First-principles data

Q: What does PBEsol give for rhombohedral CrRbS2 (#160) ((10-10) in-plane biaxial strain of -1%)?
A: The lowest optical phonon at the zone centre (negative if imaginary) is 90.04 cm⁻¹.